Computed values

1. BiLa2O2 (space group I4/mmm, #139): DFT-r2SCAN formation energy -3.0 eV per atom
2. IrCo5Ni4 (space group P3m1): DFT-PBEsol formation energy 0.1 eV per atom
3. AgZn2GaTe4 (space group I-42m): r²SCAN+D4 (remark: doubtful: it includes the strain energy of another functional's geometry) formation energy -0.4 eV per atom
4. pseudocubic Si3P4 (space group P-43m): DFT-PBEsol formation energy -0.1 eV per atom
5. Hf5LaN4 (space group C2/m, #12): PET-OMat-S (machine-learned potential) formation energy -1.3 eV per atom
6. SrBaSbCl (space group R3m, #160): RPA@r²SCAN formation energy -1.8 eV per atom
7. Al5CuRh4 (space group P4/mmm, #123): DFT-r2SCAN formation energy -1.0 eV per atom
8. Na2CaSiSe4 (space group I-42m): MS2 (remark: doubtful: it includes the strain energy of another functional's geometry) formation energy -1.2 eV per atom
9. U2KTe6 (space group Immm, #71): DFT-PBEsol formation energy -0.6 eV per atom
10. MoAg2Br6 (space group R-3, #148): rev-vdW-DF2 formation energy -0.6 eV per atom
11. Fe3Pt2Pd3 (space group R-3m, #166): DFT-r2SCAN (remark: not the ground state) formation energy -0.2 eV per atom
12. Cr5V (space group Cmmm, #65): rev-vdW-DF2 (remark: doubtful: it includes the strain energy of another functional's geometry) formation energy 0.0 eV per atom
13. Y2Ga2Se (space group R-3m): DFT-HSE06 (remark: doubtful: it includes the strain energy of another functional's geometry) formation energy -1.3 eV per atom
14. In5NPSb3 (space group Cm): DFT-PBEsol formation energy 0.0 eV per atom
15. thortveitite-type scandium pyrogermanate: LAK formation energy -2.9 eV per atom
16. HgCd3S2Te2 (space group R3m, #160): DFT-HSE06 formation energy -0.5 eV per atom
17. Ca2Sr2Sb2S (space group I4/mmm, #139): MS1 formation energy -1.4 eV per atom
18. NbRh2Co (space group Ama2): DFT-PBEsol formation energy -0.4 eV per atom
19. Ni3Y (space group R-3m, #166): DFT-r2SCAN formation energy -0.4 eV per atom
20. ZrLaNO2 (space group Pmma, #51): MACE-MPA-0 (machine-learned potential) formation energy -2.7 eV per atom
21. Ga3Fe2 (space group P-3m1, #164): DFT-r2SCAN formation energy -0.1 eV per atom
22. Mn2CrMgB4 (space group Pmmm, #47): SOGGA (remark: doubtful: it includes the strain energy of another functional's geometry) formation energy -0.4 eV per atom
23. HfFe2SrO6 (space group P-6m2, #187): DFT-PBEsol formation energy -1.6 eV per atom
24. Al4Nb2Zr (space group I4/mmm, #139): DFT-PBEsol formation energy -0.4 eV per atom